First-principles data

Ge12 Pd4 Sr1 in No. 204; r²SCAN; nearest neighbours (Ge–Ge) 2.50 Å; nearest neighbours (Pd–Ge) 2.51 Å; nearest neighbours (Sr–Ge) 3.36 Å
Ge1 Hf3 Si2 Ti3 in No. 189; r²SCAN (remark: metallic, and in good metals electrons carry most of the heat); bulk over shear modulus 1.57; longitudinal sound speed 5.66 km/s; transverse sound speed 3.32 km/s; mean sound speed 3.68 km/s; Debye temperature 424 K; minimum lattice thermal conductivity 1.0 W/(m K)
C4H5N3S in No. 2; r2SCAN+rVV10; elastic constant (C24) 1.2 GPa; elastic constant (C25) 2.0 GPa; elastic constant (C26) -3.0 GPa; elastic constant (C34) 0.8 GPa; elastic constant (C35) -0.2 GPa; elastic constant (C36) 1.8 GPa
C5H8N2 in No. 14; r2SCAN+rVV10; hole mass (along b) 3.5 m_e; hole mass (at 18° from the normal to the bc plane) 5.3 m_e; hole mass (at 18° from c) 20 m_e
B6 Pu1 in No. 221; r²SCAN; mean Bader charge (Pu) 1.65 e; mean Bader charge (B) -0.27 e
Mg3 Rh5 Si6 in No. 59; r²SCAN; mean Bader basin volume (Mg) 5.8 Å³; mean Bader basin volume (Rh) 21.9 Å³; mean Bader basin volume (Si) 13.6 Å³
FeAlBr6 in Cm; r2SCAN+U+rVV10; electron density of states mass 10 m_e; effective density of conduction states at 300 K 8.2e+20 per cm³; distance to the next conduction band of its spin 0.03 eV; hole mass 5.0 m_e; hole density of states mass 7.9 m_e; effective density of valence states at 300 K 5.5e+20 per cm³
Al6 Rh5 in No. 71; r²SCAN; bulk modulus 185 GPa